DFT results

formula & case & method & remark & ¹⁷O NMR quadrupolar coupling parameter C_Q [MHz] \\
\hline
am-InGaZnO$_{4}$ & O atom (bonded to 2 Ga; to 3 Ga without the defect; 1.71 Å from the defect) at interstitial H (charge -1; as a hydroxyl; nearest metals Zn at 2.3 Å, Ga at 2.3 Å, Ga at 2.5 Å, Ga at 2.6 Å and Zn at 2.9 Å) & HSE06 on r2SCAN geometries & such values missed their lab check; a learned potential made the glass; it may ionize in a larger cell; metals trap two of the electrons, and in HSE06 such forms are almost never as stable as charge +1 & -4.73 \\